Simulation summary

According to r2SCAN+SOC, the Ga3AlN2As2(010) surface (space group Cm, monoclinic) (3.5-Å-thick slab) has a conduction band minimum below the vacuum level of 3.05 eV. At the r2SCAN level, Ge substituting for Al (site 2 of 2) in Ga4Al4PAs7 (space group R3) (1 in 8) (remark: doubtful) shows a total magnetic moment per cell of 0.926 Bohr magnetons. At the PBEsol level, a (0001) film of Ca2Mg4Zn (ca. 15 Å thick, in the ordered crystal's own setting, outermost Mg sites occupied by Li) shows an average nearest-neighbor distance of 2.944 Å, an out-of-plane distance between the outermost atoms of 13.50 Å and a separation between a replacement atom and the closest atom in the rest of the thin film of 3.082 Å. At the r2SCAN level, CdHg2ZnS4 (space group C2, monoclinic) shows a lattice parameter a of 8.180 Å, a b-axis lattice constant of 11.53 Å, a c-axis lattice parameter of 5.785 Å, a mass density of 6.085 g/cm^3, an average nearest-neighbor distance of 2.422 Å and an average bond length from Hg to its 4 closest atoms of 2.571 Å. According to SevenNet-l3i5 (machine-learned potential), the neutral V_Y defect in YGaF6 (space group Fm-3m, cubic) (vs. pure elements, 32 atoms/cell) has a ΔEf of 19.17 eV. According to HSE06, the (110) surface of B2CS (space group I-42d) (5.8 Å film) has a calculated direct band gap of 2.184 eV. At the MACE-MPA-0 (machine-learned potential) level, the (110) surface of Nb5Mo (space group P4/mmm) (9.2 Å film) shows a surface energy of 2.19 J/m^2. At the HSE06 level, a (11-20) film of MgZn3Te4 (~11 Å thick, outermost Te replaced by Se) shows a calculated band gap of 2.94 eV. At the r2SCAN level, the neutral N_i defect in Ga3B3NAs5 (space group P2, monoclinic) (vs. pure elements, 24 atoms/cell) (remark: doubtful) shows a ΔEf of 0.45 eV. According to HSE06+D3, a sheet of ZrICl (space group C2/m, monoclinic) (layer count 1) has an ionization potential (IP) of 4.59 eV. At the r2SCAN+SOC level, the Sb_Ge defect (site 1 of 4) in Sn2Si5Ge7 (space group I-4m2, tetragonal) (sublattice concentration 1/14) (remark: doubtful: it includes the strain energy of another functional's geometry) shows a substitution energy E_sub of 1.04 eV. At the vdW-DF3-opt1 level, the KTlS(100) surface (space group P21/m, monoclinic) (22.2-Å-thick slab) (remark: doubtful: it includes the strain energy of another functional's geometry) shows a surface energy of 0.26 J/m^2.